DFT results

When InBiF6 (P3) is calculated with HSE (remark: doubtful: it relaxed to a cell whose proportions differ from the given one's by over 8%), the volume per atom is 19.2 Å^3/atom.